Computed values

W(110) (clean), band of the bend of CH bonded to two C and W (mixed with the C-C stretch of CH bonded to two C and W; the 7th highest in wavenumber of 7 such; 3 modes per cell) at the reacting site after the step aniline → NHPh* + H* (aniline dissociates at a bond to H), 1.1 nm² cell | r2SCAN+rVV10 (remark: not checked against measurements; the product may have lower forms) | infrared intensity (per cell, field normal to the surface): 3.2 km/mol
silyl-transfer reaction SiF4 + SiH2Cl2 → SiHCl2SiF3 + HF in the gas phase | CCSD(T)//ωB97X-D3(BJ) (remark: not checked against measurements) | reaction enthalpy at 298 K: 173.0 kJ/mol
elementary step (CH3)2NNH2* → N(CH3)2* + NH2* over Ru(0001) in the presence of 5.9 preadsorbed CH3 species per nm², 1.02 nm² cell | harmonic transition-state theory on r2SCAN+rVV10//rev-vdW-DF2 (remark: the same calculation in rev-vdW-DF2 missed its lab check on clean surfaces' barriers; may be too fast, as any rise to the separated fragments isn't counted) | log10 of the forward rate constant in s⁻¹ (200 °C): 7.2 | log10 of the forward rate constant in s⁻¹ (300 °C): 8.1 | log10 of the forward rate constant in s⁻¹ (400 °C): 8.7
ordered Ga0.875Al0.125As (F-43m, cubic), C_{Al} defect, an ordered alloy | r2SCAN | Bader charge of the C atom (defect charge +1): -0.82 e | Bader charge of the C atom (defect charge 0): -0.74 e | Bader charge of the C atom (defect charge -1): -0.93 e
InP(110) (clean surface), reaction As(CH3)3(g) → As(CH3)2* + CH3* (dissociative adsorption; As(CH3)2 goes to the P atom and CH3 to the In atom) at two bonded surface atoms (bare In and bare P), 1.47 nm² cell | r2SCAN+rVV10 | zero-point correction to the activation barrier (from the adsorbed state): -0.10 eV | zero-point correction to the transition-state energy (relative to the separated reactants): -0.05 eV | zero-point correction to the adsorption energy before reaction: 0.05 eV | zero-point correction to the reaction energy (from the separated reactants to the product): -0.01 eV
GaF3·(CH3)2NNH2 adduct preceding gas-phase protolysis to Ga(CH3N(CH3)NH)F2 and HF, singlet | PW6B95-D3(BJ)//ωB97X-D3(BJ) (remark: not checked against measurements) | enthalpy at 298 K relative to the separated reactants: -170.8 kJ/mol
β-Ga2O3 (C2/m), Pb on Ga's site, on the Ga site with 6 O neighbours at a mean 2.00 Å, net spin 0 μB at charge +1 and 1 μB at charge 0 | DD-r2SCAN (remark: one charge is never the lowest (negative U); the host also self-traps holes; such values missed their lab check) | emission width at 0 K (hole capture at charge 0): 0.58 eV
In-Ga-O in the amorphous phase (In:Ga at. ratio 1:1), In atom (bonded to 5 O; 3.99 Å from the defect) at interstitial H (charge -1; as H on metal; nearest metals Ga at 1.5 Å, In at 2.0 Å, In at 2.8 Å, Ga at 3.1 Å and In at 3.5 Å) | LAK on r2SCAN geometries (remark: such values missed their lab check, which had only other elements; a learned potential made the glass; usually not the lowest form at this charge) | quadrupole coupling C_Q of ¹¹⁵In: 157 MHz
Lu impurity replacing Hf at the 180° DW on (010) in the polar o-phase (Pca2_1) of Hf0.5Zr0.5O2, with the tetragonal pattern reversed and the polar layers in register, which is locally Pbca, cations ordered in planes that alternate along c, charge -1, defect at (0, 0, 0) of the non-polar parent's cell, one defect per 53 Å² of wall, wall moving with oxygen crossing the cation plane | r2SCAN on r2SCAN+rVV10 geometries (remark: not checked against measurements; uncorrected for its images' field, which can attract the wall) | barrier for the wall to step through the defect (easier direction): 0.880 eV | barrier for the wall to step through the defect (harder direction): 0.901 eV | highest overall climb for the wall to pass the defect (easier direction): 0.880 eV | highest overall climb for the wall to pass the defect (harder direction): 0.901 eV
Si(OH)3-OH + OH⁻ in water (Si-O bond cleavage), 1 further explicit water, etchant at 1 mol/L, associative path | ωB97M-V/SMD//B3LYP-D4 (remark: this method missed its lab check; with so few waters the separated reactants lie too high, so the etchant seems too reactive) | Gibbs energy of the reactant complex relative to the separated reactants (25 °C): -27.3 kJ/mol | Gibbs energy of the first transition state relative to the separated reactants (Si-O forms and H transfer, 25 °C): 20.6 kJ/mol | Gibbs energy of the intermediate relative to the separated reactants (adduct, 25 °C): -14.2 kJ/mol | Gibbs energy of the second transition state relative to the separated reactants (Si-O breaks and H transfer, 25 °C): 20.4 kJ/mol | Gibbs energy of the product complex relative to the separated reactants (25 °C): -26.2 kJ/mol
hydroxylated α-phase Al2O3(0001) at 15.3 bridging OH per nm², reaction O-H* + SiMe2(OMe)2 → O-SiMe2(OMe)* + MeOH (first ligand exchange), 1.37 nm² cell | r2SCAN+rVV10 | highest occupied level of the slab (after the step, with any gaseous product gone, relative to vacuum): -5.40 eV | lowest unoccupied level of the slab (after the step, with any gaseous product gone, relative to vacuum): -0.53 eV | change in the cell's outward dipole (after the step, with any gaseous product gone, from the surface before the step): 0.12 e Å
SiO2 on Si(001) under 1.5% biaxial tension, O atom (bonded to 2 Si at 1.63 Å with an angle of 151°; 6.0 Å from the defect's centre; 5.0 Å into the amorphous SiO2 from the other interface) at interstitial H (charge +1; 4.7 Å into the amorphous SiO2 from the interface) in a stack | r2SCAN ΔSCF on HSE06 geometries (remark: atoms' shifts narrowly missed their lab check; one small model of the interface) | core-level O 1s binding-energy shift (relative to the mean line inside the amorphous SiO2 without the defect): 0.56 eV
transition state in the aqueous oxidation of the Si-Si bond of SiH-Si at a corner of a ten-atom cage cut from silicon and capped with H, as on a (111) face (a cluster model of silicon) by H2O2 with HCl, 3 further explicit waters, etchant at 1 mol/L, its parts already together, one-step oxidation; at this point: 2 Si-O bonds form, Si-Si breaks, O-O breaks and 2 H transfers | B3LYP-D4/C-PCM | Si-Si distance (bond to the leaving group): 2.429 Å | magnitude of the imaginary frequency: 452 cm-1 | Si-O distance (forming bond): 2.626 Å | angle between the forming bond and the bond to the leaving group: 45 degrees
CH3O* → CH3* + O* on Si-terminated HfSi(210) (b < c < a) | RPBE//rev-vdW-DF2 (remark: a structure isn't fully relaxed) | activation barrier from the adsorbed reactant: 1.66 eV
rupture of the Si–N linkage of Si(NH2)F2–N(SiH3)2 (a molecular model of silicon nitride) on reaction with the F⁻ ion in water, 3 further explicit waters, etchant at 1 mol/L, associative path | LC-ωPBE-D3(BJ)/SMD//B3LYP-D4 (remark: this method missed its lab check; probably overstates the barrier, as another protonated group would leave first; ωB97M-V's Si-N barriers are far below those from measured etch rates) | log10 of the Eyring rate per bond in s⁻¹ (25 °C, 1 mol/L of etchant): 0.6
unmodified copper (100), ordered monolayer of the sulfonic acid C6H6O3S (R-SO3H → RSO3* + ½ H2, R = phenyl), 3.94 molecules per nm², 2 per cell | optB88-vdW on rev-vdW-DF2 geometries (remark: not checked against measurements) | reaction energy per molecule (from the uncoated surface and the gas, negative if favourable): -1.91 eV